First-principles data

| Crystal | Case | Theory | Remark | Formation energy with respect to the stoichiometric interface and N2 at 0 K, without corrections [eV per N added] |
|---|---|---|---|---|
| short-circuited Ir(111)/Hf0.5Zr0.5O2(111)/Ir(111) capacitor with the film in the ferroelectric Pca2_1 phase | 6 cation planes thick, ordered alloy, fcc Ir strained to fit the film, abrupt single-domain model, polarization counted from cubic fluorite, with 1/2 N added for each outermost cation at its top interface, polarized toward the top interface | RPBE on r2SCAN+rVV10 geometries | not checked against measurements; includes any change in the interface's reconstruction | 0.67 |
| short-circuited Rh(111)/Hf0.5Zr0.5O2(111)/Rh(111) capacitor with the film in the ferroelectric Pca2_1 phase | 6 cation planes thick, ordered alloy, fcc Rh strained to fit the film, abrupt single-domain model, polarization counted from cubic fluorite, with 1/2 N added for each outermost cation at its top interface, polarized toward the top interface | PBEsol with a finer k-mesh on r2SCAN+rVV10 geometries | not checked against measurements; includes any change in the interface's reconstruction | -0.37 |
| orthorhombic (Pca2_1) ZrO2(001) ferroelectric capacitor with Ti-terminated TiN(111) electrodes at zero bias | 8 cation planes thick, rock-salt TiN strained to fit the film, abrupt single-domain model, polarization counted from cubic fluorite, with 1/2 N added for each outermost cation at its top interface, polarized away from the top interface | spin-polarized r2SCAN+rVV10 on geometries relaxed without spin | not checked against measurements; includes any change in the interface's reconstruction | -3.76 |
| W/o-ZrO2/W stack in short circuit ((001)-oriented Pca2_1 film, (110)-oriented metal) | 8 cation planes thick, bcc W strained to fit the film, abrupt single-domain model, polarization counted from cubic fluorite, with 1/2 N added for each outermost cation at its top interface, polarized toward the top interface | LDA on r2SCAN+rVV10 geometries | not checked against measurements; includes any change in the interface's reconstruction | -2.53 |